DFT results

At the r²SCAN+rVV10 shifted to the HSE06 gap level, K2Rh2USe6 (C2/m, No. 12) shows a long-wavelength refractive index of 2.77, an electronic dielectric constant of 7.65, a real part of the complex refractive index at 589 nm of 3.24, a long-wavelength birefringence of 0.449, a birefringence Δn at 589 nm of 0.929 and an energy at which direct absorption first reaches 1 per micrometre of 1.81 eV.
According to r²SCAN+rVV10, BiCuSe3 (C2/m, No. 12) has a bare plasma frequency ωpl of 2.15 eV, an rms Fermi velocity ⟨v_F²⟩^(1/2) of 3.88 ×10⁵ m/s, a ρ0λ product of 45.3 ×10⁻¹⁶ Ω m², a smallest intraband plasma frequency of 0.96 eV, a largest intraband plasma frequency of 3.37 eV and an electrical resistivity times electron mean free path (ρ·λ) for transport along the best axis of 20.3 ×10⁻¹⁶ Ω m².